Simulation summary

3R-tungsten(IV) sulfide by LDA (remark: doubtful: it includes the strain energy of another functional's geometry) → ΔE relative to 2H 1.21 meV/atom
ReTe2 (P-3m1) by r²SCAN (remark: doubtful: it includes the strain energy of another functional's geometry) → ΔE relative to 2H 82.92 meV/atom